Computed values

Mo3Se4 (R-3) by DFT (r2SCAN) → average phonon frequency 168 cm-1, T_D derived from the average phonon frequency 323 K, widest phononic band gap 9 cm-1, zero-point vibrational energy 31.3 meV atom⁻¹, specific heat c_v at 298 K 0.272 J g⁻¹ K⁻¹ [measured: Debye temperature = 177 K (Chevrel phase, ceramic, calorimetric, nominal Mo6.3Se8 sample, heat pulse calorimetry)]
Ba2ZnSb2 (Ibam) by r2SCAN+rVV10 → Ba phonon band center 79 cm-1, Zn phonon band center 129 cm-1, Sb phonon band center 97 cm-1